crystal	space group	measured	theory	result
FeWGe	#216	-	rev-vdW-DF2	V/N 15 Å³ per atom
Hf₄CN₃	#123	-	PBEsol	net spin moment 0.0 Bohr magnetons per atom
Cu₂ThP₂(0001) surface	#164	-	r2SCAN+rVV10	surface energy 0.9 J/m^2
SnONH	Pnma	-	HSE06+D3	calculated E_g^dir 3.62 eV; density 6.19 g/cm^3; E_hull (compound itself excluded from the hull) -2 meV per atom
beta-Bi₂Pd	-	-	optB86b-vdW	formation enthalpy -0.2 eV per atom
H₄BN	#38	H4BN (orthorhombic): density = 0.95 g/cm³ (298 K, calculated from lattice parameters)	r2SCAN+rVV10	density 1.00 g/cm^3; E_hull (compound itself excluded from the hull) 61 meV per atom; cohesive energy per atom 3.82 eV per atom
CrO3	Pnma	CrO3 (Ama2): cohesive energy = 1733.6 kJ/mol (298 K); CrO3 (orthorhombic, Ama2): density = 2.82 g/cm³ (X-ray)	r2SCAN+rVV10	density 3.45 g/cm^3; E_hull (compound itself excluded from the hull) 77 meV per atom; cohesive energy per atom 4.70 eV per atom
CsNa3Ga4Sb16	Pm	-	HSE06	calculated VBM–CBM gap 0.7 eV